Simulation summary

According to optB86b-vdW, Ca2 Ir3 O8 (space group #166) (remark: doubtful: the average over energy may be far from the value at the Fermi level itself, and can even change the other way) has a density of states within about 0.4 eV of the Fermi level of 0.496 states/eV per atom. At the RPBE level, insizwaite (PtBi2) shows a density of states within about 0.4 eV of the Fermi level of 0.356 states/eV per atom. At the PBEsol level, ZrAl3-type Pd3Tl (space group #139) (remark: doubtful) shows a density of states within about 0.4 eV of the Fermi level of 0.438 states/eV per atom. According to r2SCAN+rVV10, an yttrium substitutional on barium (next to 6 Al, 7 Ba, 2 Bi and 1 In) in Al10 Ba10 Bi1 In1 (space group #25) (5% Y doping) has a density of states within about 0.4 eV of the Fermi level of 0.461 states/eV per atom. At the PBE level, a gallium substitutional on aluminum in Al1 Na1 Si1 (space group #129) (on 1 of 8 sublattice sites) shows a density of states within about 0.4 eV of the Fermi level of 0.157 states/eV per atom. According to r²SCAN, an oxygen substitutional on nitrogen in N1 Zr2 (space group #136) (12.5% O doping) has a density of states within about 0.4 eV of the Fermi level of 0.453 states/eV per atom. At the revPBE level, Al1 C1 Nb1 Ti1 (space group #164) shows a density of states within about 0.4 eV of the Fermi level of 0.337 states/eV per atom. At the SCAN level, Ba1 Hg1 (space group #221) shows a density of states within about 0.4 eV of the Fermi level of 0.726 states/eV per atom. At the RPBE level, Li2 N8 Pd2 Pt1 S1 (space group #12) shows a density of states within about 0.4 eV of the Fermi level of 0.571 states/eV per atom. At the GFN1-xTB (tight binding) level, a neutral missing sulfur atom in Mo1 Nb1 S2 Se2 (space group #187) (periodic cell with 24 atoms) (remark: doubtful: it relaxed to a cell whose proportions differ from the given one's by over 8%) shows a density of states within about 0.4 eV of the Fermi level of 0.529 states/eV per atom. At the LAK level, a neutral Ir vacancy in Li2IrIn (space group F-43m) (32-atom cell) shows a density of states within about 0.4 eV of the Fermi level of 0.318 states/eV per atom. At the rev-vdW-DF2 level, a neutral titanium antisite on the zirconium site in C4 Ti1 Zr3 (space group #221) (periodic cell with 32 atoms) shows a density of states within about 0.4 eV of the Fermi level of 0.169 states/eV per atom. At the PBEsol level, a neutral silicon antisite on the titanium site in Ir1 Si1 Ti1 (space group #62) (periodic cell with 24 atoms) (remark: doubtful: the average over energy may be far from the value at the Fermi level itself, and can even change the other way) shows a density of states within about 0.4 eV of the Fermi level of 0.639 states/eV per atom. According to WC, B20 PtAl (remark: doubtful) has a density of states within about 0.4 eV of the Fermi level of 0.178 states/eV per atom. According to PBE, Mg1 Se2 Sn1 (space group #123) has a density of states within about 0.4 eV of the Fermi level of 0.093 states/eV per atom and a highest zone-centre vibration of the computed cell of 114.3 cm⁻¹. At the PBEsol level, Ni2In3 (space group P-3m1) shows a density of states within about 0.4 eV of the Fermi level of 0.344 states/eV per atom. At the r²SCAN level, As substituting for Si (site 2 of 2) in 6R-CaSi2 (space group R-3m) (1 in 16) shows a density of states within about 0.4 eV of the Fermi level of 0.238 states/eV per atom. At the PBEsol level, a neutral Ge-on-Si antisite (site 1 of 2) in SnSi2Ge3 (space group P3m1) (24-atom cell) shows a density of states within about 0.4 eV of the Fermi level of 0.092 states/eV per atom. At the PBE level, Se (space group #221) shows a density of states within about 0.4 eV of the Fermi level of 0.500 states/eV per atom. According to PBE+D3(BJ), a gallium substitutional on silicon (site 1 of 4) in C1 Ge2 Si2 (space group #160) (8.33% Ga doping) has a density of states within about 0.4 eV of the Fermi level of 0.155 states/eV per atom. According to r²SCAN, Hf1 N2 Ti1 (space group #123) has a density of states within about 0.4 eV of the Fermi level of 0.394 states/eV per atom. According to PBE+D3(BJ), Sc2 Se1 Te1 (space group #156) has a density of states within about 0.4 eV of the Fermi level of 0.592 states/eV per atom. At the PBE+D3 level, a two-dimensional crystal of Ge2 S1 Se3 shows a density of states within about 0.4 eV of the Fermi level of 0.247 states/eV per atom. At the LDA level, Al2 P3 Sc1 (space group #187) (remark: doubtful: the average over energy may be far from the value at the Fermi level itself, and can even change the other way) shows a density of states within about 0.4 eV of the Fermi level of 0.251 states/eV per atom. According to r²SCAN, a neutral titanium antisite on the silicon site (site 6 of 8) in Hf1 Si8 Ta1 Ti2 (space group #6) (periodic cell with 24 atoms) has a density of states within about 0.4 eV of the Fermi level of 0.352 states/eV per atom. According to PBEsol, Al4 Ba1 Ge4 Zr1 (space group #10) has a density of states within about 0.4 eV of the Fermi level of 0.382 states/eV per atom. According to PBEsol, a neutral missing zinc atom in beta-BaZn2As2 (periodic cell with 25 atoms) has a density of states within about 0.4 eV of the Fermi level of 0.284 states/eV per atom. According to BLYP, WReO6 (space group P4/mmm) (remark: doubtful) has a density of states within about 0.4 eV of the Fermi level of 0.172 states/eV per atom. According to LDA, N2 Ti3 (space group #167) has a density of states within about 0.4 eV of the Fermi level of 0.524 states/eV per atom. At the SCAN level, a neutral missing tungsten atom (next to 4 Nb and 4 W) in Nb1 W4 (space group #139) (periodic cell with 25 atoms) shows a density of states within about 0.4 eV of the Fermi level of 0.508 states/eV per atom. According to LDA, C2 Ge2 Si3 Ta1 (space group #8) has a density of states within about 0.4 eV of the Fermi level of 0.259 states/eV per atom. According to vdW-DF-cx, TiWN (space group P3m1) has a density of states within about 0.4 eV of the Fermi level of 0.426 states/eV per atom.